{"formula": "tetragonal KCdSb", "sg": "P4/nmm, #129", "case": "Li on the Cd site, under the most favorable growth conditions for the defect", "xc": "r2SCAN+rVV10 with HSE06 band edges", "defect formation energy ΔHD,q (q = 0, EF = EV) [eV]": -0.03, "defect formation energy ΔHD,q (q = -1, EF = EV) [eV]": 0.01}
{"formula": "hexagonal Hf3Cu4Si2", "sg": "P-62m, #189", "case": "dilute solid solution of gallium", "xc": "r2SCAN meta-GGA", "remark": "it replaces Si; with a chemical potential of -1.57 eV for the replaced atom", "solution energy referenced to the solute's elemental chemical potential [eV]": -0.94}
{"formula": "Ba2NiRh", "sg": "R3m", "case": "(0001) surface, ending in Ba over NiRh", "xc": "r2SCAN+rVV10", "γ_avg [J/m²]": 0.29, "work of cleavage [meV/Å²]": 35.8, "mean tensile surface stress τ (in-plane average) [N/m]": -0.2}
{"formula": "monoclinic ordered ZrTe0.5Se1.5", "sg": "Cc, #9", "xc": "r2SCAN+rVV10", "minimum zirconium–selenium bond distance d_min [angstrom]": 2.67, "minimum zirconium–tellurium bond distance d_min [angstrom]": 2.89}
{"formula": "orthorhombic CuInHfS4", "sg": "Imma, #74", "case": "In vacancy, under the most favorable growth conditions for the defect", "xc": "r2SCAN with HSE06 band edges", "remark": "further charges may be stable", "midgap formation energy [eV]": 2.06}
{"formula": "monoclinic HgP2", "sg": "C2/m, #12", "xc": "HSE06 hybrid DFT", "calculated band gap of the monolayer [eV]": 0.48}
{"formula": "TaFeRu2", "sg": "Fm-3m", "case": "(110) surface, ending in TaFeRu2 over TaFeRu2", "xc": "r2SCAN meta-GGA", "azimuthally averaged tensile surface stress [N/m]": 3.5}
{"formula": "MnCo2", "sg": "Cmcm", "case": "(021) surface, ending in Mn over Co", "xc": "r2SCAN meta-GGA", "azimuthally averaged tensile surface stress [N/m]": 2.2}
{"formula": "monoclinic LiN3", "sg": "C2/m, #12", "case": "P on the N site, Wyckoff position 2d (0, 0.5, 0.5), chemical potentials set by the host's decomposition products", "xc": "r2SCAN with HSE06 band edges", "defect formation energy ΔHD,q (q = +1, EF = EV) [eV]": 3.84, "defect formation energy ΔHD,q (q = 0, EF = EV) [eV]": 5.06, "defect formation energy ΔHD,q (q = -1, EF = EV) [eV]": 7.88, "defect formation energy ΔHD,q (q = -2, EF = EV) [eV]": 12.21}
{"formula": "cubic ordered Ge0.125Si0.875", "sg": "P-43m, #215", "case": "In on the Ge site", "xc": "DD-RSH-CAM", "acceptor ionization energy (0/-1) [eV]": 0.05, "(0/-1) level's depth below the conduction band minimum [eV]": 0.89}
{"formula": "tetragonal AgZn2InS4", "sg": "I-42m, #121", "case": "N on the S site, under the most favorable growth conditions for the defect", "xc": "r2SCAN with HSE06 band edges", "midgap formation energy [eV]": 3.22}
{"formula": "(210) rock-salt SnS surface", "case": "outermost layer a half layer of SnS, subsurface SnS", "xc": "r2SCAN meta-GGA", "specific surface energy [J/m²]": 0.2}
{"formula": "Ag7TaS6", "sg": "Pc", "case": "Sr on Ag's site, site 2a at 0.83 0.34 0.57, in the growth that favours it most", "xc": "r2SCAN with HSE06 band edges", "defect formation energy ΔHD,q (q = +1, EF = EV) [eV]": -0.24, "defect formation energy ΔHD,q (q = 0, EF = EV) [eV]": 1.43}
{"formula": "Sc0.75Hf0.25Al3", "sg": "Pm-3m", "case": "random alloy", "xc": "r2SCAN meta-GGA", "ΔH_mix [meV/atom]": -5.3, "interaction parameter of mixing Ω_mix [eV per shared site]": -0.112, "density ρ [g/cc]": 3.90, "V/V_Vegard − 1 [%]": -0.2}
{"formula": "rhombohedral Y2(CN2)3", "sg": "R-3c, #167", "case": "Mg on the Y site, chemical potential limit: equilibrium with host decomposition phases", "xc": "r2SCAN with HSE06 band edges", "remark": "further charges may be stable", "midgap formation energy [eV]": 1.45}
{"formula": "La5Si3O13", "sg": "P63/m", "case": "(10-11) surface, ending in half a plane of O over La, O, half a plane of O and LaSiO", "xc": "r2SCAN meta-GGA", "energy of the lowest unoccupied surface state below the CBM [eV]": 0.20, "azimuthally averaged tensile surface stress [N/m]": 1.0}